DFT results

crystal; space group; case; method; ionization potential (IP) [eV]
SrBeAsH; P3m1, #156; (11-20) surface plane, 5.9 Å thin film; PBEsol+D3(BJ); 4.1
cesium bromide (CsBr2); I4/mmm, #139; (110) surface plane, 3.4 Å thin film; MS1; 5.7
cobalt chloride (CoCl3); -; ultrathin sheet; LDA; 6.7
NaScGe2O6; C2/c; (001) surface, 8.0 Å film; GGA-PBEsol; 5.9